Computed values

Crystal & Space group & Theory & Result \\
\hline
Bi₂IrS₄Br & No. 12 & r2SCAN+rVV10 & first-neighbor distance r(Ir–S) 2.39 Å; first-neighbor distance r(Bi–S) 2.65 Å; first-neighbor distance r(Bi–Br) 3.17 Å \\
CaPt₂Zn₅ & No. 71 & r²SCAN & first-neighbor distance r(Pt–Zn) 2.49 Å; first-neighbor distance r(Ca–Pt) 3.09 Å \\
Sr2In3Sn2 & C2/m & r²SCAN & Sn–Sn nearest-neighbor distance 2.87 Å; first-neighbor distance r(In–Sn) 3.08 Å; first-neighbor distance r(Sr–Sn) 3.31 Å \\
LaCeI₄ & No. 10 & r2SCAN+rVV10 & first-neighbor distance r(Ce–I) 3.22 Å; first-neighbor distance r(La–I) 3.23 Å \\
AgAuSnSe₄ & No. 74 & r2SCAN+rVV10 & first-neighbor distance r(Ag–Se) 2.55 Å; first-neighbor distance r(Au–Se) 2.56 Å; first-neighbor distance r(Sn–Se) 2.63 Å \\
La₂Pt₂Zn₁₅ & No. 166 & r²SCAN & Zn–Zn nearest-neighbor distance 2.53 Å; first-neighbor distance r(Pt–Zn) 2.70 Å; first-neighbor distance r(La–Pt) 3.01 Å \\
C₁₅H₉BrClN₂O₃Re & No. 2 & r2SCAN+rVV10 & first-neighbor distance r(H–C) 1.08 Å; first-neighbor distance r(C–O) 1.16 Å; first-neighbor distance r(N–C) 1.30 Å; C–C nearest-neighbor distance 1.38 Å; first-neighbor distance r(C–Cl) 1.73 Å; first-neighbor distance r(Re–C) 1.90 Å \\
Sr₂AgNpS₅ & No. 36 & r²SCAN & first-neighbor distance r(Ag–S) 2.45 Å; first-neighbor distance r(Np–S) 2.51 Å; first-neighbor distance r(Sr–S) 2.93 Å \\
Ca₂PbOsO₆ & No. 146 & r²SCAN & first-neighbor distance r(Os–O) 1.89 Å; first-neighbor distance r(Ca–O) 2.28 Å; first-neighbor distance r(Pb–O) 2.30 Å \\
CsRbK₂OBr₂ & No. 107 & r2SCAN+rVV10 & first-neighbor distance r(K–O) 2.59 Å; first-neighbor distance r(Rb–O) 2.67 Å; first-neighbor distance r(Cs–O) 2.75 Å; first-neighbor distance r(K–Br) 3.45 Å \\
K₄P₃ & No. 63 & r2SCAN+rVV10 & P–P nearest-neighbor distance 2.18 Å; first-neighbor distance r(K–P) 3.29 Å \\
Rb₂Pa₂PuTe₆ & No. 12 & r2SCAN+rVV10 & first-neighbor distance r(Pa–Te) 3.11 Å; first-neighbor distance r(Pu–Te) 3.19 Å; first-neighbor distance r(Rb–Te) 3.63 Å \\
Ni4Ge3Si & P21/m & r²SCAN & first-neighbor distance r(Ni–Si) 2.26 Å; first-neighbor distance r(Ni–Ge) 2.32 Å \\
C₁₀H₁₈CuN₄O₁₄P₄ & No. 2 & r2SCAN+rVV10 & first-neighbor distance r(H–O) 0.99 Å; first-neighbor distance r(N–H) 1.04 Å; first-neighbor distance r(H–C) 1.07 Å; first-neighbor distance r(N–C) 1.33 Å; first-neighbor distance r(C–O) 1.42 Å; first-neighbor distance r(P–O) 1.49 Å \\
La₃U₂Tc₄ & No. 12 & r²SCAN & first-neighbor distance r(U–Tc) 2.50 Å; first-neighbor distance r(La–Tc) 3.18 Å \\
La₃Zn₄Ga₄ & No. 71 & r²SCAN & first-neighbor distance r(Zn–Ga) 2.48 Å; first-neighbor distance r(La–Ga) 3.27 Å; first-neighbor distance r(La–Zn) 3.28 Å \\
Cs₂Ag₂PaTe₄ & No. 21 & r2SCAN+rVV10 & first-neighbor distance r(Ag–Te) 2.87 Å; first-neighbor distance r(Pa–Te) 2.92 Å; first-neighbor distance r(Cs–Te) 3.93 Å \\
Ca₂InIrO₆ & No. 14 & r²SCAN & first-neighbor distance r(Ir–O) 1.92 Å; first-neighbor distance r(In–O) 2.14 Å; first-neighbor distance r(Ca–O) 2.30 Å \\
MgIn₈ & No. 139 & r²SCAN & In–In nearest-neighbor distance 3.25 Å; first-neighbor distance r(Mg–In) 3.27 Å \\
Y8ZnP3Te4 & R-3m & r2SCAN+rVV10 & first-neighbor distance r(Y–P) 2.81 Å; first-neighbor distance r(Y–Zn) 2.85 Å; first-neighbor distance r(Y–Te) 3.09 Å \\
Ti₃NbGa₂C₂ & No. 156 & r²SCAN & first-neighbor distance r(Ti–C) 2.10 Å; first-neighbor distance r(Nb–C) 2.19 Å; first-neighbor distance r(Ti–Ga) 2.81 Å \\
GaCr₂Se₄ & No. 227 & r²SCAN & first-neighbor distance r(Ga–Se) 2.47 Å; first-neighbor distance r(Cr–Se) 2.57 Å \\
NbNiRu & Amm2 & r²SCAN & first-neighbor distance r(Nb–Ru) 2.55 Å; first-neighbor distance r(Nb–Ni) 2.61 Å; Ni–Ni nearest-neighbor distance 2.62 Å \\
Li₂Ba₂PuO₆ & No. 166 & r2SCAN+U & first-neighbor distance r(Li–O) 1.80 Å; first-neighbor distance r(Pu–O) 2.06 Å; first-neighbor distance r(Ba–O) 2.85 Å \\